Simulation summary

| crystal | space group | functional | result |
|---|---|---|---|
| Y₆InAl₂ | #71 | DFT (r2SCAN) | ε″ (interband, 3 eV) 9.2; ε″ (interband, 5 eV) 5.8 |
| Ca₂Pd₄Ga₃Si | #115 | DFT (r2SCAN) | volume 18.4 A^3/atom |
| MgNiGe | #62 | DFT (r2SCAN) | Bader partial charge averaged over Mg sites 1.62 e; Bader partial charge averaged over Ni sites -0.68 e; Bader partial charge averaged over Ge sites -0.94 e |
| Y₄NpS₅ | #139 | DFT (r2SCAN) | N(EF) with SOC 0.47 per eV per atom |